HfO2 (space group Pca21), Y on Hf's site, charge 0, spin 1/2, about C1 symmetry, nucleus: O with 3 Hf at 2.05 to 2.15 Å, 2.71 Å from the atom with the most spin by HSE06 hybrid DFT (remark: a lower, rearranged state exists; the defect's images may have set the spin's place; the electron may be partly the host's own) => principal ¹⁷O hyperfine value (smallest in size) 0.93 MHz, principal ¹⁷O hyperfine value (middle in size) 1.14 MHz, principal ¹⁷O hyperfine value (largest in size) -18.5 MHz, core-polarization part of the isotropic ¹⁷O hyperfine coupling 5.38 MHz
sapphire (alumina), defect pair of a nitrogen dopant on an oxygen site and a zirconium dopant on an aluminum site, charge +1, spin 1/2, about C1 symmetry, nucleus: O with 4 Al at 1.86 to 1.98 Å, 2.66 Å from the atom with the most spin by HSE06 hybrid DFT => principal ¹⁷O hyperfine value (smallest in size) -0.17 MHz, principal ¹⁷O hyperfine value (middle in size) -0.18 MHz, principal ¹⁷O hyperfine value (largest in size) -11.5 MHz, core-polarization part of the isotropic ¹⁷O hyperfine coupling 2.77 MHz
monoclinic zirconia, defect pair of an aluminum dopant on a zirconium site and an oxygen vacancy, charge +2, spin 1/2, on the O site with 3 Zr at a mean 2.09 Å, about C1 symmetry, nucleus: O with 3 Zr at 2.07 to 2.16 Å, 2.76 Å from the atom with the most spin by HSE06 hybrid DFT => principal ¹⁷O hyperfine value (smallest in size) -2.50 MHz, principal ¹⁷O hyperfine value (middle in size) -2.56 MHz, principal ¹⁷O hyperfine value (largest in size) -13.1 MHz, core-polarization part of the isotropic ¹⁷O hyperfine coupling 2.67 MHz